With DFT-r2SCAN, we obtain for NiPdAl$_{2}$ (space group P4/mmm) a net magnetic moment μ of 0.00 μB/atom.